HfZrO4 (P-4m2), N substituting for O (10-fold site), 12.5% N; DFT (LDA); net spin moment of the cell: 1 μB; largest spin moment on one atom: 0.486 μB
TiO₂(101̄1) (P6₂22), 3.9 Å thick; rigid-ion Morse (force field); surface energy: 1.1 J/m² [lab value: TiO2 (rutile, P42/mnm): mean surface energy 2.2 J/m² (calorimetry)]